Computed values

1. amorphous SiO₂ with a surface OH density of 4.1 nm⁻², band of the O-H stretch of hydrogen-bonded OH bonded to Si (the higher in wavenumber of 2 such; one mode per cell) at the reacting site before the step O-H* + SiMe3(NC4H8) → O-SiMe2(NC4H8)* + CH4, simulation cell of 1.5 nm²: PBEsol (remark: not checked against measurements; one small patch, and a learned potential made the glass; rough, from few k-points) infrared intensity per cell, sum of the two in-plane polarizations 430 km/mol